Computed values

crystal  symmetry  theory  bulk modulus [GPa]
C5Nb3Ta2  C2/m  SevenNet-l3i5 (machine-learned potential)  308